Relaxed structures from a DFT study of interstitial C in a stack of monoclinic HfO2(010) between TiN(001) electrodes with 7.5 more O per nm²

They can include metastable forms and reference structures, such as a clean host or a free molecule. Learned potentials proposed many of the starting structures, and made any amorphous part.

A periodic cell (CHf56N60O128Ti60), relaxed in r2SCAN:
305
Lattice="10.59 0 0 3.6134 10.0883 0 0.1705 -0.6816 30.7804" pbc="T T T"
Ti 1.563 4.258 0.032
Ti 3.869 5.974 0.031
Ti 12.739 8.483 0.031
N 8.278 7.243 0.142
Ti 3.271 1.734 0.15
N 10.078 4.827 0.195
N 5.939 5.486 0.231
N 12.419 6.387 0.24
N 10.698 8.897 0.248
N 9.555 0.391 0.334
N 5.291 1.45 0.345
N 1.212 2.169 0.308
N 7.576 3.087 0.327
N 3.578 3.861 0.286
N 4.241 7.985 0.328
N 6.567 9.713 0.335
Ti 10.004 4.73 2.118
Ti 8.306 7.234 2.083
Ti 7.674 3.021 2.234
N 12.078 4.287 2.249
Ti 5.964 5.551 2.249
Ti 10.642 8.92 2.237
N 0.909 0.058 2.343
Ti 9.438 0.506 2.266
N 7.377 0.92 2.253
Ti 5.333 1.339 2.3
N 3.252 1.758 2.333
Ti 1.154 2.194 2.299
N 8 5.155 2.27
N 3.886 5.956 2.288
Ti 12.39 6.376 2.298
N 10.337 6.809 2.341
Ti 4.232 8.051 2.338
N 12.731 8.482 2.306
N 8.626 9.316 2.337
Ti 6.581 9.705 2.315
N 9.725 2.615 2.374
N 5.623 3.456 2.373
Ti 3.604 3.857 2.354
N 6.277 7.62 2.355
N 9.421 0.501 4.443
Ti 3.261 1.756 4.441
N 1.191 2.187 4.441
Ti 9.718 2.653 4.445
N 3.553 3.867 4.448
Ti 12.058 4.3 4.404
N 10.035 4.713 4.404
N 5.954 5.537 4.445
Ti 3.88 5.965 4.449
N 12.397 6.388 4.442
Ti 10.337 6.792 4.426
N 4.2 8.059 4.432
Ti 12.704 8.457 4.418
N 10.677 8.888 4.418
N 6.576 9.74 4.445
Ti 0.878 0.083 4.486
Ti 7.377 0.931 4.513
N 5.318 1.345 4.462
N 7.68 3.043 4.459
Ti 5.634 3.453 4.479
Ti 8.015 5.124 4.461
N 8.313 7.223 4.453
Ti 6.295 7.63 4.476
Ti 8.636 9.302 4.451
N 0.918 0.069 6.542
N 3.245 1.778 6.547
N 9.723 2.624 6.532
Ti 3.527 3.872 6.55
N 8.006 5.147 6.525
Ti 4.17 8.029 6.516
N 12.74 8.475 6.489
N 8.638 9.309 6.511
Ti 6.641 9.733 6.543
Ti 9.415 0.491 6.576
Ti 5.296 1.348 6.645
Ti 1.145 2.263 6.602
Ti 7.711 3.038 6.572
N 5.614 3.462 6.609
N 12.057 4.308 6.557
Ti 5.942 5.565 6.598
N 3.868 5.959 6.611
Ti 12.389 6.38 6.609
N 10.35 6.785 6.554
N 6.269 7.643 6.622
Ti 10.677 8.873 6.6
N 7.372 0.918 6.683
Ti 8.335 7.215 6.706
Ti 10.046 4.724 6.873
Ti 0.989 -0.026 8.539
N 9.45 0.264 8.64
N 5.193 1.456 8.597
N 1.209 2.119 8.579
N 3.491 3.919 8.599
N 4.205 8.039 8.617
N 10.771 8.784 8.568
N 6.596 9.759 8.614
N 7.657 3.429 8.681
N 10.1 4.938 8.719
N 5.891 5.611 8.657
N 12.434 6.496 8.657
N 8.263 7.166 8.682
Ti 7.424 0.651 8.772
Ti 3.861 5.96 8.846
Ti 5.47 3.491 8.86
Ti 6.217 7.697 8.863
Ti 3.143 1.874 9.157
Ti 10.455 6.872 9.27
Ti 12.837 8.395 9.298
Ti 12.001 4.014 9.435
Ti 7.962 5.383 9.414
C 7.994 2.61 9.64
Ti 8.376 9.838 9.714
Ti 10.059 1.527 10.151
O 0.947 0.378 10.46
O 6.527 0.37 10.474
O 5.424 3.311 10.639
O 2.584 2.952 10.666
O 3.737 0.79 10.826
O 8.224 3.102 10.844
O 10.694 3.168 10.765
O 3.919 5.813 10.832
O 11.378 7.797 10.811
O 6.088 7.938 10.807
O 9.297 6.078 10.864
O 11.949 5.267 10.974
O 3.161 8.287 11.008
O 6.958 5.458 11.054
O 8.636 8.562 11.09
O 9.046 0.623 11.336
Hf 4.833 9.101 11.939
Hf 5.192 4.765 11.983
Hf 10.34 9.156 12.018
Hf 10.296 4.754 12.051
Hf 12.918 6.732 12.069
Hf 7.61 7.056 12.178
Hf 2.995 1.967 12.386
Hf 8.249 1.94 12.623
O 1.401 0.815 12.979
O 6.696 0.799 13.136
O 4.43 3.271 13.277
O 11.397 5.875 13.309
O 6.135 5.992 13.305
O 9.714 3.259 13.397
O 11.695 8.349 13.438
O 6.377 8.45 13.385
O 1.83 3.246 13.541
O 3.505 5.695 13.456
O 8.781 5.714 13.458
O 3.725 8.261 13.476
O 9.047 8.271 13.489
O 7.046 3.331 13.57
O 4.042 0.842 13.778
O 9.309 0.869 13.953
Hf 11.042 1.924 14.492
Hf 5.659 1.976 14.501
Hf 4.959 7.007 14.559
Hf 10.265 6.994 14.564
Hf 3.079 4.21 14.898
Hf 8.378 4.224 14.944
Hf 7.621 9.25 14.915
Hf 12.922 9.193 14.939
O 0.474 0.181 15.585
O 5.707 0.238 15.628
O 4.765 5.286 15.66
O 10.045 5.298 15.69
O 1.66 2.816 16.024
O 4.297 2.836 15.98
O 6.959 2.826 16.033
O 9.612 2.837 16.016
O 6.194 7.893 15.969
O 11.482 7.88 15.995
O 3.538 7.836 16.084
O 8.833 7.856 16.066
O 2.13 5.322 16.29
O 7.423 5.339 16.311
O 3.081 0.225 16.413
O 8.386 0.199 16.442
Hf 5.754 4.23 17.083
Hf 11.047 4.212 17.083
Hf 4.961 9.263 17.1
Hf 10.246 9.278 17.093
Hf 8.359 1.949 17.511
Hf 3.058 1.952 17.511
Hf 7.548 7.011 17.528
Hf 12.831 6.99 17.536
O 1.339 0.901 18.189
O 6.637 0.903 18.201
O 5.83 5.943 18.217
O 11.129 5.926 18.225
O 4.49 3.339 18.525
O 9.784 3.339 18.543
O 1.844 3.351 18.632
O 7.138 3.358 18.636
O 3.674 8.39 18.581
O 6.329 8.389 18.622
O 8.971 8.397 18.573
O 11.619 8.378 18.635
O 3.981 0.91 19.003
O 9.277 0.903 19.008
O 3.188 5.921 18.956
O 8.48 5.93 18.954
Hf 5.712 1.964 19.67
Hf 11.002 1.956 19.67
Hf 4.891 7.004 19.673
Hf 10.187 7.005 19.673
Hf 3.119 4.214 20.102
Hf 8.413 4.218 20.102
Hf 7.596 9.269 20.104
Hf 12.887 9.264 20.11
O 0.412 0.231 20.78
O 5.702 0.241 20.786
O 4.828 5.294 20.81
O 10.122 5.293 20.808
O 1.69 2.827 21.142
O 6.982 2.834 21.148
O 6.163 7.872 21.132
O 11.457 7.868 21.146
O 4.338 2.834 21.19
O 9.631 2.827 21.186
O 3.521 7.88 21.237
O 8.815 7.883 21.215
O 7.467 5.298 21.534
O 12.77 5.291 21.534
O 3.05 0.228 21.575
O 8.343 0.23 21.577
Hf 5.776 4.229 22.247
Hf 11.066 4.215 22.236
Hf 4.947 9.262 22.268
Hf 10.24 9.268 22.268
Hf 3.072 1.946 22.676
Hf 8.361 1.945 22.686
Hf 7.551 7.02 22.682
Hf 12.845 7.003 22.692
O 1.35 0.886 23.39
O 6.641 0.886 23.412
O 5.898 5.897 23.482
O 11.196 5.879 23.459
O 9.787 3.35 23.678
O 4.499 3.351 23.694
O 6.343 8.402 23.741
O 8.985 8.4 23.748
O 1.838 3.323 23.766
O 7.124 3.325 23.773
O 3.692 8.402 23.79
O 11.633 8.384 23.768
O 8.586 5.921 24.023
O 9.277 0.89 24.145
O 3.279 5.926 24.058
O 3.997 0.915 24.153
Hf 10.979 1.963 24.836
Hf 10.222 7.003 24.827
Hf 5.686 1.972 24.869
Hf 4.925 7.035 24.857
Hf 3.061 4.23 25.173
Hf 8.333 4.268 25.176
Hf 7.548 9.3 25.312
Hf 12.864 9.27 25.324
O 5.56 0.324 26.127
O 10.832 0.343 26.062
O 9.541 2.955 26.223
O 6.152 8.003 26.223
O 1.627 2.807 26.333
O 6.898 2.886 26.334
O 4.303 3.013 26.281
O 9.821 5.497 26.267
O 4.498 5.554 26.294
O 8.837 7.941 26.301
O 11.508 7.88 26.262
O 12.463 5.263 26.392
O 7.194 5.355 26.403
O 3.557 7.976 26.454
O 8.143 0.291 26.68
O 2.88 0.388 26.657
Hf 10.26 9.12 27.338
Hf 4.996 9.295 27.361
Hf 10.982 4.164 27.525
Hf 5.702 4.42 27.596
Hf 8.306 2.078 27.669
Hf 2.801 6.471 27.723
Hf 8.289 6.516 27.743
Hf 3.163 2.124 27.79
O 10.021 2.63 28.607
O 11.653 5.713 28.639
O 4.922 2.816 28.712
O 6.587 5.932 28.713
O 9.94 7.494 28.745
O 9.23 5.048 28.847
O 0.598 0.306 28.945
O 1.918 3.302 28.901
O 7.251 3.41 28.911
O 4.033 5.356 28.886
O 7.661 8.146 28.895
O 12.988 7.939 29.033
O 5.234 8.184 29.044
O 6.306 -0.157 29.119
O 3.286 0.751 29.182
O 8.518 0.793 29.219
Ti 10.222 1.418 30.04
Ti 10.566 6.131 30.136
Ti 6.403 7.086 30.247
Ti 8.865 8.608 30.217
Ti 8.191 4.347 30.419
Ti 5.751 2.834 30.461
Ti 4.79 9.294 30.556
Ti 7.473 0.304 30.68

A periodic cell (CHf56N60O128Ti60), relaxed in r2SCAN:
305
Lattice="10.59 0 0 3.6134 10.0883 0 0.1705 -0.6816 30.7804" pbc="T T T"
Ti 1.597 4.22 0.046
Ti 3.906 5.951 0.057
Ti 12.78 8.466 0.057
Ti 3.314 1.699 0.177
N 10.107 4.801 0.223
N 8.31 7.213 0.18
N 1.244 2.141 0.332
N 7.595 3.06 0.343
N 3.615 3.828 0.309
N 5.97 5.454 0.254
N 12.455 6.356 0.274
N 4.279 7.96 0.35
N 10.724 8.877 0.278
N 9.594 0.362 0.354
N 5.329 1.397 0.387
N 6.602 9.688 0.365
Ti 10.046 4.691 2.147
Ti 7.718 2.99 2.23
Ti 8.342 7.206 2.157
Ti 9.467 0.472 2.314
N 7.415 0.886 2.295
Ti 1.202 2.146 2.331
N 12.119 4.253 2.278
N 8.039 5.104 2.297
Ti 6.005 5.503 2.285
N 3.923 5.924 2.314
Ti 12.421 6.357 2.322
N 12.766 8.447 2.34
Ti 10.672 8.879 2.277
Ti 6.629 9.66 2.337
N 0.953 0.023 2.382
Ti 5.372 1.299 2.369
N 3.291 1.718 2.373
N 9.757 2.588 2.402
N 5.663 3.417 2.416
Ti 3.634 3.833 2.375
N 10.381 6.777 2.376
N 6.311 7.593 2.392
Ti 4.282 8.02 2.372
N 8.661 9.279 2.404
Ti 12.108 4.255 4.434
Ti 0.934 0.045 4.504
N 9.472 0.465 4.461
Ti 7.425 0.882 4.548
N 5.355 1.302 4.524
Ti 3.29 1.738 4.48
N 1.232 2.151 4.468
Ti 9.758 2.594 4.472
N 7.72 2.989 4.497
Ti 5.679 3.412 4.517
N 3.6 3.824 4.473
N 10.08 4.674 4.468
Ti 8.053 5.077 4.483
N 5.992 5.502 4.463
Ti 3.925 5.918 4.481
N 12.44 6.353 4.468
Ti 10.383 6.763 4.47
N 8.352 7.169 4.474
Ti 6.32 7.582 4.521
N 4.236 8.025 4.474
Ti 12.747 8.448 4.456
N 10.714 8.858 4.479
Ti 8.678 9.258 4.549
N 6.614 9.702 4.504
N 0.958 0.043 6.641
Ti 9.488 0.45 6.567
Ti 5.337 1.311 6.601
N 3.289 1.73 6.626
Ti 1.223 2.204 6.607
N 9.777 2.589 6.576
N 5.663 3.403 6.648
Ti 3.558 3.841 6.578
N 12.111 4.274 6.571
N 8.051 5.063 6.566
Ti 5.983 5.497 6.588
N 3.904 5.933 6.637
Ti 12.42 6.345 6.608
N 10.398 6.737 6.622
Ti 8.368 7.114 6.617
N 6.284 7.585 6.649
Ti 4.212 8.018 6.565
N 12.771 8.44 6.579
N 7.425 0.882 6.726
Ti 7.772 3.003 6.699
Ti 10.746 8.842 6.651
N 8.677 9.25 6.683
Ti 6.629 9.709 6.66
Ti 10.095 4.658 6.777
N 9.557 0.366 8.616
N 1.193 2.211 8.606
N 3.528 3.907 8.598
N 6.681 9.588 8.623
N 7.714 3.02 8.697
N 5.971 5.511 8.674
N 12.455 6.404 8.699
N 8.332 7.073 8.706
N 4.213 8.038 8.657
N 10.731 8.845 8.664
Ti 0.949 0.039 8.767
Ti 7.678 0.814 8.838
N 5.134 1.422 8.77
Ti 5.664 3.572 8.837
N 10.127 4.673 8.805
Ti 3.855 5.938 8.855
Ti 6.161 7.587 8.882
Ti 8.604 8.947 8.857
Ti 3.061 1.963 9.17
Ti 12.835 8.431 9.253
Ti 12.113 4.174 9.44
Ti 10.544 6.731 9.371
Ti 9.71 2.632 9.551
Ti 8.048 5.079 9.578
C 5.24 1.112 10.055
O 1.542 0.468 10.529
O 6.379 0.695 10.492
O 8.708 1.256 10.647
O 5.598 3.397 10.633
O 2.722 3.061 10.673
O 4.204 1.118 10.804
O 3.888 5.905 10.833
O 6.045 7.902 10.823
O 11.39 7.89 10.832
O 10.92 3.113 10.868
O 11.883 5.409 10.929
O 9.341 6.199 10.898
O 8.621 8.66 10.861
O 8.632 3.735 10.99
O 13.708 8.52 10.986
O 6.943 5.537 11.053
Hf 4.853 9.152 11.91
Hf 10.264 4.744 12.01
Hf 5.166 4.81 11.974
Hf 10.222 9.192 11.985
Hf 12.886 6.884 12.119
Hf 7.595 7.141 12.088
Hf 2.881 1.98 12.38
Hf 8.303 2.117 12.39
O 6.756 0.878 12.991
O 1.401 0.793 13.082
O 4.399 3.288 13.231
O 11.396 5.923 13.299
O 6.106 6.04 13.274
O 9.721 3.309 13.436
O 3.469 5.711 13.434
O 3.654 8.244 13.427
O 9.006 8.319 13.378
O 11.62 8.407 13.378
O 6.344 8.49 13.354
O 1.811 3.257 13.513
O 7.049 3.372 13.465
O 8.746 5.769 13.451
O 4.054 0.852 13.659
O 9.338 0.856 13.659
Hf 5.677 1.997 14.382
Hf 10.981 1.955 14.462
Hf 4.914 7.024 14.528
Hf 10.214 7.002 14.511
Hf 3.06 4.233 14.877
Hf 8.341 4.256 14.893
Hf 7.564 9.304 14.877
Hf 12.863 9.266 14.863
O 5.674 0.265 15.538
O 0.349 0.241 15.592
O 4.726 5.317 15.639
O 10.007 5.332 15.671
O 4.277 2.85 15.931
O 6.136 7.93 15.94
O 11.434 7.914 15.943
O 1.626 2.85 15.992
O 6.924 2.861 15.954
O 9.569 2.858 15.991
O 3.475 7.889 16.033
O 8.768 7.903 15.997
O 3.011 0.273 16.337
O 8.306 0.264 16.331
O 12.689 5.345 16.266
O 7.383 5.364 16.277
Hf 5.724 4.239 17.038
Hf 10.198 9.303 17.028
Hf 11.01 4.237 17.053
Hf 4.9 9.291 17.061
Hf 3.025 1.985 17.473
Hf 8.32 1.975 17.473
Hf 7.503 7.032 17.488
Hf 12.791 7.021 17.493
O 6.594 0.925 18.146
O 1.313 0.923 18.161
O 5.793 5.959 18.182
O 11.093 5.953 18.191
O 4.457 3.357 18.491
O 9.753 3.358 18.518
O 3.638 8.407 18.546
O 8.933 8.412 18.522
O 1.813 3.372 18.605
O 7.107 3.372 18.594
O 6.287 8.414 18.586
O 11.579 8.413 18.588
O 3.145 5.947 18.93
O 8.438 5.952 18.926
O 3.949 0.922 18.959
O 9.244 0.914 18.956
Hf 5.678 1.975 19.635
Hf 10.971 1.971 19.642
Hf 4.858 7.017 19.64
Hf 10.15 7.025 19.637
Hf 3.088 4.234 20.075
Hf 8.383 4.236 20.073
Hf 7.561 9.283 20.07
Hf 12.852 9.278 20.079
O 5.675 0.25 20.747
O 0.378 0.244 20.75
O 4.803 5.305 20.779
O 10.096 5.306 20.776
O 1.66 2.839 21.119
O 6.952 2.846 21.116
O 6.132 7.883 21.103
O 11.426 7.882 21.111
O 4.307 2.845 21.165
O 9.598 2.841 21.165
O 3.487 7.895 21.214
O 8.781 7.899 21.189
O 7.442 5.306 21.518
O 12.745 5.299 21.519
O 3.023 0.239 21.55
O 8.313 0.243 21.551
Hf 5.747 4.235 22.224
Hf 11.036 4.225 22.214
Hf 4.917 9.27 22.242
Hf 10.21 9.277 22.242
Hf 3.047 1.953 22.661
Hf 8.335 1.954 22.67
Hf 7.523 7.026 22.666
Hf 12.818 7.009 22.677
O 1.319 0.894 23.365
O 6.607 0.896 23.385
O 11.16 5.89 23.434
O 5.862 5.906 23.457
O 4.478 3.353 23.68
O 9.767 3.352 23.666
O 6.315 8.409 23.722
O 8.959 8.404 23.732
O 11.605 8.393 23.744
O 1.815 3.33 23.756
O 7.102 3.332 23.761
O 3.665 8.404 23.773
O 8.547 5.927 24.024
O 9.245 0.898 24.141
O 3.24 5.93 24.059
O 3.963 0.922 24.152
Hf 10.961 1.964 24.829
Hf 4.895 7.034 24.842
Hf 10.192 7.007 24.813
Hf 5.668 1.974 24.862
Hf 3.046 4.221 25.173
Hf 8.321 4.26 25.174
Hf 7.525 9.297 25.304
Hf 12.841 9.269 25.313
O 10.823 0.331 26.045
O 5.548 0.317 26.111
O 9.537 2.951 26.226
O 11.476 7.887 26.236
O 6.124 7.999 26.203
O 1.623 2.796 26.328
O 6.899 2.873 26.331
O 4.296 3.005 26.281
O 4.497 5.546 26.292
O 9.821 5.491 26.263
O 8.812 7.934 26.305
O 7.198 5.345 26.418
O 12.465 5.254 26.408
O 3.529 7.965 26.454
O 8.136 0.281 26.694
O 2.872 0.366 26.681
Hf 10.243 9.115 27.336
Hf 4.972 9.276 27.36
Hf 10.986 4.154 27.531
Hf 5.707 4.412 27.603
Hf 8.314 2.067 27.684
Hf 2.819 6.445 27.742
Hf 3.175 2.102 27.802
Hf 8.306 6.497 27.757
O 10.036 2.611 28.611
O 4.942 2.8 28.712
O 11.673 5.689 28.661
O 6.606 5.911 28.731
O 9.962 7.48 28.754
O 1.934 3.276 28.916
O 7.265 3.394 28.927
O 9.251 5.033 28.866
O 4.056 5.335 28.901
O 7.683 8.117 28.923
O 0.628 0.301 28.955
O 6.327 -0.171 29.13
O 13.019 7.91 29.058
O 5.259 8.179 29.052
O 3.34 0.744 29.209
O 8.541 0.777 29.238
Ti 10.241 1.398 30.057
Ti 10.588 6.114 30.161
Ti 8.895 8.583 30.243
Ti 6.435 7.067 30.265
Ti 8.218 4.338 30.443
Ti 5.784 2.808 30.466
Ti 4.819 9.28 30.568
Ti 7.493 0.261 30.695

A periodic cell (CHf56N60O128Ti60), relaxed in r2SCAN:
305
Lattice="10.59 0 0 3.6134 10.0883 0 0.1705 -0.6816 30.7804" pbc="T T T"
Ti 1.582 4.25 0.023
Ti 3.874 5.977 0.036
Ti 12.778 8.496 0.028
Ti 3.296 1.755 0.155
N 10.093 4.844 0.205
N 5.955 5.497 0.235
N 8.293 7.242 0.16
N 10.715 8.901 0.246
N 9.589 0.383 0.326
N 1.228 2.176 0.311
N 7.592 3.09 0.321
N 3.594 3.864 0.285
N 12.441 6.382 0.252
N 4.258 7.989 0.331
N 6.593 9.707 0.34
N 5.315 1.473 0.35
Ti 10.035 4.723 2.124
Ti 7.704 3.041 2.21
Ti 5.99 5.545 2.226
Ti 8.326 7.236 2.152
Ti 10.663 8.905 2.209
N 0.938 0.053 2.344
Ti 9.452 0.497 2.297
N 7.397 0.92 2.252
Ti 5.357 1.321 2.316
N 3.272 1.752 2.338
Ti 1.175 2.188 2.306
N 12.099 4.293 2.259
N 8.02 5.136 2.275
N 3.913 5.959 2.297
Ti 12.395 6.402 2.309
N 10.369 6.812 2.345
N 12.743 8.477 2.309
N 8.648 9.33 2.345
Ti 6.595 9.708 2.297
N 9.742 2.629 2.374
N 5.648 3.466 2.387
Ti 3.619 3.877 2.365
N 6.288 7.628 2.363
Ti 4.271 8.044 2.356
N 9.444 0.509 4.44
Ti 3.291 1.789 4.442
N 1.211 2.192 4.442
Ti 9.725 2.617 4.448
Ti 12.083 4.285 4.418
N 10.058 4.714 4.434
Ti 10.379 6.813 4.445
N 8.333 7.215 4.413
Ti 12.719 8.508 4.439
N 10.693 8.899 4.439
Ti 0.897 0.109 4.464
Ti 7.4 0.898 4.467
N 5.337 1.356 4.463
N 7.701 3.022 4.476
Ti 5.664 3.479 4.481
N 3.582 3.864 4.451
Ti 8.048 5.14 4.477
N 5.976 5.545 4.46
Ti 3.904 5.935 4.456
N 12.43 6.388 4.453
Ti 6.289 7.616 4.493
N 4.21 8.068 4.453
Ti 8.662 9.268 4.477
N 6.59 9.742 4.466
Ti 3.558 3.879 6.54
N 12.088 4.314 6.55
N 8.026 5.087 6.518
Ti 8.356 7.214 6.507
Ti 4.202 8.06 6.533
N 12.753 8.479 6.53
N 8.651 9.368 6.502
N 0.917 0.09 6.568
Ti 9.427 0.497 6.567
Ti 5.333 1.294 6.621
N 3.258 1.779 6.557
Ti 1.194 2.248 6.566
N 9.751 2.631 6.566
N 5.651 3.456 6.61
N 3.896 5.972 6.613
Ti 12.394 6.382 6.591
N 10.367 6.777 6.594
Ti 6.595 9.78 6.609
N 7.383 0.914 6.672
Ti 7.737 3.053 6.671
Ti 5.982 5.554 6.667
N 6.282 7.657 6.654
Ti 10.075 4.694 6.836
Ti 10.708 8.878 6.755
N 9.482 0.46 8.582
N 5.194 1.455 8.607
N 1.198 2.214 8.603
N 3.537 3.915 8.596
N 5.888 5.566 8.647
N 4.192 8.092 8.634
N 10.946 8.812 8.615
N 6.523 9.823 8.606
N 7.718 3.015 8.713
N 12.48 6.419 8.689
N 8.326 6.739 8.711
Ti 0.914 0.16 8.765
N 10.128 4.611 8.809
C 8.483 7.933 8.779
Ti 5.591 3.418 8.865
Ti 3.882 5.888 8.874
Ti 6.058 7.745 8.906
Ti 7.497 0.852 9.04
Ti 3.176 1.925 9.176
Ti 12.866 8.48 9.245
Ti 9.772 2.51 9.478
Ti 12.151 4.065 9.458
Ti 10.71 6.669 9.474
Ti 8.028 4.831 9.736
Ti 8.339 9.872 9.711
O 6.425 0.318 10.499
O 0.986 0.394 10.533
O 8.646 1.276 10.632
O 2.739 3.085 10.713
O 5.561 3.324 10.656
O 3.672 0.834 10.812
O 10.896 3.081 10.848
O 3.867 5.872 10.831
O 6.019 7.929 10.804
O 11.834 5.421 10.889
O 9.307 6.122 10.925
O 11.31 7.841 10.914
O 13.645 8.429 11.01
O 8.59 3.684 11.089
O 6.872 5.52 11.062
O 8.483 8.616 11.193
Hf 4.811 9.131 11.94
Hf 10.266 4.697 12.036
Hf 5.123 4.771 11.977
Hf 10.222 9.139 12.086
Hf 12.869 6.848 12.152
Hf 7.586 7.03 12.22
Hf 2.995 1.951 12.393
Hf 8.332 2.039 12.447
O 1.492 0.762 13.076
O 6.807 0.824 13.072
O 4.446 3.255 13.282
O 6.087 5.943 13.318
O 11.385 5.863 13.315
O 3.47 5.668 13.441
O 3.674 8.199 13.435
O 11.66 8.337 13.446
O 6.348 8.406 13.407
O 1.833 3.233 13.537
O 7.099 3.296 13.521
O 9.75 3.251 13.467
O 8.748 5.698 13.49
O 9.021 8.234 13.544
O 9.421 0.777 13.639
O 4.125 0.796 13.697
Hf 5.712 1.951 14.441
Hf 11.044 1.914 14.457
Hf 10.251 6.943 14.583
Hf 4.931 6.993 14.558
Hf 3.074 4.191 14.898
Hf 8.366 4.19 14.941
Hf 7.6 9.247 14.912
Hf 12.892 9.231 14.903
O 0.394 0.199 15.599
O 5.694 0.23 15.606
O 4.732 5.289 15.673
O 10.015 5.278 15.721
O 1.657 2.809 16.016
O 4.303 2.816 15.96
O 6.949 2.823 16.006
O 9.603 2.799 16.018
O 3.496 7.852 16.049
O 6.158 7.886 15.975
O 11.457 7.879 15.994
O 8.8 7.86 16.078
O 8.331 0.234 16.349
O 7.398 5.328 16.301
O 12.696 5.315 16.276
O 3.037 0.235 16.368
Hf 5.74 4.215 17.065
Hf 11.041 4.189 17.082
Hf 4.93 9.261 17.082
Hf 10.221 9.266 17.075
Hf 3.053 1.947 17.493
Hf 8.347 1.942 17.503
Hf 7.524 6.995 17.522
Hf 12.814 6.982 17.516
O 1.339 0.89 18.186
O 6.635 0.886 18.194
O 5.817 5.922 18.218
O 11.124 5.912 18.224
O 4.48 3.328 18.516
O 9.775 3.327 18.543
O 1.838 3.337 18.624
O 7.13 3.342 18.621
O 3.661 8.376 18.562
O 6.31 8.382 18.612
O 8.959 8.386 18.573
O 11.607 8.375 18.617
O 3.175 5.912 18.943
O 8.469 5.918 18.946
O 3.98 0.89 18.976
O 9.278 0.878 18.972
Hf 10.995 1.942 19.661
Hf 5.701 1.95 19.656
Hf 4.878 6.993 19.66
Hf 10.176 6.993 19.661
Hf 3.109 4.208 20.092
Hf 8.401 4.207 20.094
Hf 7.584 9.256 20.091
Hf 12.874 9.25 20.098
O 0.394 0.22 20.773
O 5.685 0.233 20.781
O 4.814 5.286 20.805
O 10.107 5.284 20.805
O 1.678 2.818 21.134
O 6.969 2.825 21.137
O 6.151 7.861 21.123
O 11.445 7.859 21.134
O 4.326 2.823 21.18
O 9.619 2.814 21.179
O 3.507 7.871 21.226
O 8.803 7.874 21.21
O 7.455 5.287 21.528
O 12.757 5.281 21.526
O 3.035 0.221 21.561
O 8.328 0.224 21.559
Hf 5.764 4.219 22.238
Hf 11.055 4.205 22.227
Hf 4.936 9.252 22.257
Hf 10.227 9.258 22.257
Hf 3.063 1.934 22.668
Hf 8.351 1.935 22.677
Hf 7.541 7.009 22.675
Hf 12.835 6.991 22.684
O 1.341 0.875 23.382
O 6.632 0.875 23.405
O 5.888 5.886 23.476
O 11.187 5.869 23.453
O 4.491 3.34 23.687
O 9.779 3.339 23.673
O 6.334 8.392 23.733
O 8.977 8.392 23.743
O 1.83 3.312 23.761
O 7.117 3.314 23.768
O 3.682 8.391 23.781
O 11.624 8.375 23.758
O 8.576 5.913 24.021
O 3.987 0.905 24.149
O 9.268 0.881 24.138
O 3.268 5.915 24.053
Hf 10.972 1.953 24.83
Hf 4.915 7.025 24.848
Hf 10.214 6.996 24.821
Hf 5.68 1.963 24.864
Hf 3.055 4.217 25.168
Hf 8.328 4.255 25.171
Hf 7.541 9.288 25.305
Hf 12.855 9.261 25.317
O 5.553 0.316 26.122
O 10.826 0.331 26.053
O 9.539 2.946 26.222
O 6.144 7.992 26.215
O 1.623 2.794 26.33
O 6.896 2.876 26.332
O 4.299 3.002 26.277
O 4.495 5.544 26.291
O 9.819 5.488 26.266
O 8.831 7.933 26.299
O 11.498 7.875 26.253
O 7.195 5.345 26.404
O 12.461 5.251 26.391
O 3.548 7.963 26.447
O 8.14 0.285 26.681
O 2.877 0.371 26.663
Hf 10.255 9.115 27.337
Hf 4.986 9.28 27.354
Hf 10.982 4.156 27.523
Hf 5.703 4.413 27.593
Hf 8.306 2.073 27.674
Hf 2.805 6.455 27.721
Hf 8.294 6.505 27.74
Hf 3.166 2.107 27.787
O 10.02 2.629 28.612
O 11.661 5.699 28.645
O 4.929 2.807 28.706
O 6.592 5.926 28.714
O 9.948 7.484 28.744
O 0.621 0.312 28.938
O 1.927 3.291 28.9
O 7.253 3.411 28.914
O 9.237 5.047 28.853
O 4.042 5.35 28.889
O 7.669 8.133 28.896
O 13.003 7.928 29.029
O 5.25 8.187 29.045
O 6.306 -0.167 29.122
O 3.308 0.748 29.194
O 8.522 0.785 29.221
Ti 10.233 1.403 30.042
Ti 10.58 6.133 30.142
Ti 8.866 8.588 30.22
Ti 6.418 7.071 30.252
Ti 8.214 4.362 30.423
Ti 5.77 2.831 30.452
Ti 4.816 9.298 30.553
Ti 7.474 0.297 30.68
